crystal  symmetry  method  formation energy [eV per atom]
Sr2RhZn  Amm2  DFT-PBEsol  -0.25
CoAu3Al4  P-3m1, no. 164  PET-OMat-S (machine-learned potential)  -0.33